Computed values

In2Ge2O7 [C2/m], at 9 GPa by GLLB-SC => reciprocal of the direction-averaged inverse hole effective mass 2.090 m0
scheelite-type YVO4, uniaxial [001] strain of -4.5%, laterally clamped by HSE06 (remark: doubtful) => reciprocal of the direction-averaged inverse hole effective mass 2.192 m0
LaScAl2O6 [P4/mmm], +1.5% shear strain between [100] and [001] by PBEsol => reciprocal of the direction-averaged inverse hole effective mass 0.767 m0, strain energy 0.910 meV atom⁻¹, stress in shear 1.924 GPa
Sn2Zn2SeTe3 [P3m1] by rev-vdW-DF2 => reciprocal of the direction-averaged inverse hole effective mass 1.153 m0
Pb2AlTaO6 [Fm-3m] by HLE17 => reciprocal of the direction-averaged inverse hole effective mass 0.560 m0, median photon energy hν for optical transitions 6.838 eV
PbZrO3 [Pbam] by r2SCAN+rVV10 (remark: doubtful) => reciprocal of the direction-averaged inverse hole effective mass 0.698 m0
B7Bi3As2Sb2 [R3m] by TASK => reciprocal of the direction-averaged inverse hole effective mass 0.149 m0
CuGaCl3Br [P1] by PBEsol (remark: doubtful) => reciprocal of the direction-averaged inverse hole effective mass 3.139 m0, ν_VRH 0.183